Calculated properties

* Hf3Fe2Ni (space group P4/mmm), +1% uniaxial strain along [100]: MACE-MPA-0 (machine-learned potential) energy relative to the unstrained cell 0.888 meV/atom, uniaxial stress, positive in tension 1.817 GPa
* Cu (space group Fm-3m), +1.5% biaxial strain in the (110) plane, other dimensions held: GFN1-xTB (tight binding) energy relative to the unstrained cell 3.039 meV/atom, mean in-plane stress, positive in tension 2.149 GPa
* Sc2InN3 (space group P-3m1), +1% axial strain along [0001] at fixed cross-section: rSCAN energy relative to the unstrained cell 1.388 meV/atom, uniaxial stress, positive in tension 3.964 GPa
* Ga3AlPAs3 (space group R3m), +2.4% (11-20) biaxial strain, out-of-plane dimension fixed: r2SCAN+rVV10 energy relative to the unstrained cell 14.59 meV/atom, mean in-plane stress, positive in tension 4.210 GPa
* Mg4ZnSe5 (space group R3m), +3% uniaxial strain along [1-100]: r2SCAN energy relative to the unstrained cell 3.916 meV/atom, uniaxial stress, positive in tension 1.672 GPa
* InAl5As3P3 (space group P3m1), -3% biaxial strain in the (0001) plane: GFN1-xTB (tight binding) energy relative to the unstrained cell 17.33 meV/atom, mean in-plane stress, positive in tension -4.315 GPa
* Cs2MgI2Cl2 (space group I4/mmm), -2.25% [100] uniaxial strain: SCAN+rVV10 energy relative to the unstrained cell 1.421 meV/atom, uniaxial stress, positive in tension -0.536 GPa
* ScZrRuPt (space group F-43m), +1% biaxial strain in the (001) plane: PBEsol (remark: doubtful) energy relative to the unstrained cell -0.382 meV/atom
* GaAlBAs3 (space group P3m1), biaxial ε_∥ = -1.5%, (0001) plane: SOGGA11 energy relative to the unstrained cell 5.046 meV/atom, mean in-plane stress, positive in tension -2.721 GPa
* Si4C3Ge (space group P-43m), biaxial ε_∥ = -1.5%, (001) plane: PBEsol+D3(BJ) energy relative to the unstrained cell 5.693 meV/atom, mean in-plane stress, positive in tension -4.620 GPa
* LN-type ZnTiO3, -4.5% axial strain along [0001] at fixed cross-section: r2SCAN+D3(BJ)-ATM energy relative to the unstrained cell 19.02 meV/atom, uniaxial stress, positive in tension -13.75 GPa
* GaAl3N4 (space group P-43m), biaxial ε_∥ = -1.5%, (111) plane: PET-OMAD-S+D3(BJ) (machine-learned potential) energy relative to the unstrained cell 7.053 meV/atom, mean in-plane stress, positive in tension -7.325 GPa
* SrCaSc4O8 (space group F-43m), biaxial ε_∥ = +0.75%, (110) plane: rigid-ion Morse (force field) energy relative to the unstrained cell 0.944 meV/atom, mean in-plane stress, positive in tension 1.455 GPa
* In2GaTeSe2 (space group P3m1), +1.6% [11-20] uniaxial strain: PET-OMAD-S+D3(BJ) (machine-learned potential) energy relative to the unstrained cell 1.047 meV/atom, uniaxial stress, positive in tension 0.809 GPa
* BeTe (space group F-43m), +0.75% [001] uniaxial strain: GFN1-xTB (tight binding) energy relative to the unstrained cell 0.395 meV/atom, uniaxial stress, positive in tension 0.796 GPa
* Y2SSe2 (space group Immm), biaxial ε_∥ = -1.5%, (100) plane: PET-OMAD-S (machine-learned potential) energy relative to the unstrained cell 4.821 meV/atom, mean in-plane stress, positive in tension -1.952 GPa
* Al3NPAs (space group Imm2), +1% [010] uniaxial strain: PBEsol energy relative to the unstrained cell 0.692 meV/atom, uniaxial stress, positive in tension 1.310 GPa
* In5As4Sb (space group I-4), +2.4% shear strain between [001] and [110]: PBEsol energy relative to the unstrained cell 1.677 meV/atom, shear stress 0.780 GPa
* In2GaN3 (space group P-3m1), +0.75% [0001] uniaxial strain: GFN1-xTB (tight binding) energy relative to the unstrained cell 0.295 meV/atom, uniaxial stress, positive in tension 0.912 GPa
* Ge2STe (space group Cm), biaxial ε_∥ = -1%, (001) plane: r2SCAN (remark: doubtful: it relaxed to a cell whose proportions differ from the given one's by over 8%) energy relative to the unstrained cell 0.800 meV/atom, mean in-plane stress, positive in tension -0.533 GPa
* hexagonal La2O3, +1.5% [1-100] uniaxial strain: LDA energy relative to the unstrained cell 1.105 meV/atom, uniaxial stress, positive in tension 1.567 GPa
* Mg2OS (space group Pmmn), biaxial ε_∥ = +1.6%, (001) plane: PET-OMat-S (machine-learned potential) energy relative to the unstrained cell 4.266 meV/atom, mean in-plane stress, positive in tension 2.912 GPa
* Ag2SnPbBr6 (space group Cm), biaxial ε_∥ = +1%, (001) plane: SevenNet-0 (machine-learned potential) energy relative to the unstrained cell 2.012 meV/atom, mean in-plane stress, positive in tension 0.206 GPa
* MgHg4STe4 (space group I-4m2), biaxial ε_∥ = -0.75%, (001) plane: MACE-MPA-0 (machine-learned potential) energy relative to the unstrained cell 0.493 meV/atom, mean in-plane stress, positive in tension -0.308 GPa
* B2 NiMn (space group Pm-3m), +4.5% uniaxial strain along [111], other dimensions held: MEAM (force field) energy relative to the unstrained cell 18.11 meV/atom, uniaxial stress, positive in tension 10.40 GPa
* Mg2Pd3Sb (space group P-3m1), +2.4% (0001) biaxial strain, out-of-plane dimension fixed: vdW-DF (remark: doubtful) energy relative to the unstrained cell 13.33 meV/atom
* Sr2CaO3 (space group P-3m1), +0.5% biaxial strain in the (0001) plane: PBEsol energy relative to the unstrained cell 0.377 meV/atom, mean in-plane stress, positive in tension 0.979 GPa
* B4P3Sb (space group Amm2), +1.5% uniaxial strain along [100], other dimensions held: PET-OMat-S (machine-learned potential) energy relative to the unstrained cell 2.602 meV/atom, uniaxial stress, positive in tension 4.088 GPa
* Ga2AlP3 (space group P3m1), biaxial ε_∥ = +2%, (0001) plane: CHGNet 0.3.0 (machine-learned potential) energy relative to the unstrained cell 5.164 meV/atom, mean in-plane stress, positive in tension 1.842 GPa
* WZ InP, biaxial ε_∥ = -4.5%, (10-10) plane: PBEsol energy relative to the unstrained cell 42.34 meV/atom, mean in-plane stress, positive in tension -5.972 GPa
* α-quartz SiO2 (space group P3221), +1.5% uniaxial strain along [0001], other dimensions held: PBEsol energy relative to the unstrained cell 0.826 meV/atom, uniaxial stress, positive in tension 1.368 GPa
* YbNi4Cd (space group F-43m), -3% biaxial strain in the (111) plane: r2SCAN energy relative to the unstrained cell 22.75 meV/atom, mean in-plane stress, positive in tension -9.283 GPa